* antipolar orthorhombic Hf0.5Zr0.5O2 (space group Pbca) in which aluminum substitutes for 3.12% of the cations and hydrogen for 1.56% of the anions, stress-free, one quasi-random Zr16Hf15AlO63H cell: r²SCAN+rVV10 (remark: not checked against measurements) relative energy with respect to the ferroelectric Pca2_1 phase -9.8 meV per formula unit
* HfZrO4 [Pc], N on O's site, on the O site with 2 Hf + 2 Zr neighbours at a mean 2.19 Å, and after taking an electron on the O site with 2 Hf + 2 Zr neighbours at a mean 2.19 Å, net spin 0 μB at charge +5 and 1 μB at charge +4, in a metastable form at charge +4: HSE06 hybrid DFT (remark: it has rearranged away from the named sites; one charge is never the lowest (negative U); an unsure charge correction; a lower structure may be missing; the host also self-traps holes; such energies were too low in their lab check) vertical photoluminescence energy for hole capture at charge +4 2.53 eV, optical ionization energy (vertical) for hole detrapping from charge +5 5.09 eV
* Ni at the Σ3 (110) twist grain boundary in bcc Mo, substituting for Mo, 1.19 solute atoms per nm²: LAK + Landauer transport (remark: the same calculation in r2SCAN missed its lab check on pure metals' clean boundaries; may not be converged) increase in resistance-area product over the clean boundary 0.047 fΩ m², specific resistance 0.839 fΩ m², mean reflection coefficient for electrons 48.3 %, Landauer conductance per unit area 0.5754 ×10¹⁵ S/m²
* tetragonal O2Ru [P4_2/mnm], F_i diffusion, in the fastest direction, along [001], under 1 bar each of HF and H2, as if the solution stayed dilute and no compound formed: PBEsol + harmonic transition-state theory on rescaled r²SCAN geometries and vibrations (remark: not checked against measurements; run without spin, though r2SCAN would give the crystal moments; one saddle of the network is mostly a move of host atoms, with an assumed prefactor; an unconverged hop may be higher; a lower path may have been missed) log₁₀[Φ/(atoms m⁻¹ s⁻¹)] at 100 °C -44.7, log₁₀[Φ/(atoms m⁻¹ s⁻¹)] at 400 °C -17.0, log₁₀[Φ/(atoms m⁻¹ s⁻¹)] at 800 °C -4.1
* the reaction Si2Cl6* → 2 SiCl3* on Si-terminated TaSi2(10-12) precovered with 7.9 Cl per nm², 1.53 nm² cell: rev-vdW-DF2 (remark: this method missed its lab check on clean surfaces' barriers; the surface itself rearranges; the layer rearranges into a lower form than its reference; an adsorbed state may be short-lived; the barrier may be too high, as the path starts above the reactants' lowest state; counts from the reactant's rearranged layer; the top may be too high, as its layer is in a higher form than the reactant's; may include a further rebuilding of the surface; DFT didn't follow the whole path) Ea from the adsorbed reactant 2.65 eV
* 4H-CSi [P6_3mc], pair made of an O dopant on a C site and a H interstitial defect, on the quasi-cubic site of C, net spin 0 μB at charge +1 and 1 μB at charge 0, in a metastable form at charge +1: HSE06 hybrid DFT mass-weighted structural difference ΔQ = (Σ mi ΔR_i²)^½ between charge states +1 and 0 1.48 amu^½ Å, max. atomic displacement, +1/0 0.29 Å
* SiH3CH3* → SiH2CH3* + H* on the Si-terminated NbSi2(10-12) surface with 3.9 N(CH3)2/nm² preadsorbed, 1.53 nm² cell: optB88-vdW//rev-vdW-DF2 (remark: the same calculation in rev-vdW-DF2 missed its lab check on clean surfaces' barriers; the layer rearranges into a higher form than its reference, and a lower one may exist; any barrier to entering the layer is left out) apparent activation energy relative to the gas-phase reactant 0.07 eV
* one Ne atom on free-standing graphene with a single C vacancy: transition-state theory on r²SCAN+rVV10 (remark: not checked against measurements; a lower path may be missing; rough, by a factor of ten or more; no tunnelling) log₁₀ of the per-pore translocation rate in s⁻¹ from gas at 25 °C and 1 bar -107.7, log10 of the pre-exponential factor in s⁻¹ for permeation per pore from the gas at 1 bar and 25 °C 5.5, log₁₀ of the per-pore translocation rate in s⁻¹ from gas at 400 °C and 1 bar -44.4, log10 of the pre-exponential factor in s⁻¹ for permeation per pore from the gas at 1 bar and 400 °C 5.8
* m-HfO2 (-111) slab in vacuum (P21/c, 6 cation layers), with 2 H2O taken up on each face, doped with 2 La for Hf and 1 O vacancy per 44 Å² cell, dopants in the second cation layer: LDA on r²SCAN+rVV10 geometries (remark: not checked against measurements) reaction energy for La doping that consumes hexagonal La2O3 and yields monoclinic HfO2 0.648 eV per La
* 2×1-reconstructed (100) face of germanium with one hydrogen atom chemisorbed on every dimer atom, band of the C-H stretch of CH3 bonded to N (the lower in wavenumber of 2 such; one mode per cell) at the reacting site after the step Ge-H* + Hf(NEtMe)4 → Ge-NEtMe* + HfH(NEtMe)3, 1.3 nm² cell: r²SCAN+rVV10 (remark: the product may have lower forms) average interatomic distance in the bonds that stretch 1.103 Å, longitudinal interatomic force constant (Cartesian IFC) of the bond 27.0 eV/Å²
* amorphous In-Ga-Zn-O (In:Ga:Zn = 1:3:6), O atom (bonded to 1 In, 1 Ga and 2 Zn at 1.86 to 2.27 Å), defect-free, quenched sample 6: LAK on r²SCAN geometries (remark: such values missed their lab check; a learned potential made the glass) C_Q(¹⁷O) 1.59 MHz
* thermal atomic layer deposition of W on W(110) using W(CH3)6, O2 and H2, pulsed in that order, doses: 10 Pa for 2 s then 100 Pa for 10 s then 100 Pa for 10 s, with 5 s purges: a mean-field microkinetic model on r²SCAN+rVV10//rev-vdW-DF2 (worse than guessing on published processes) (remark: this model missed its lab check; the model has no sink for the precursor's carbon, so any that stays limits growth; no sign that the precursor is stable; saturation is unsure, as dense layers rebuild the surface) highest temperature of the ALD window, scanned from 50 to 400 °C 400 °C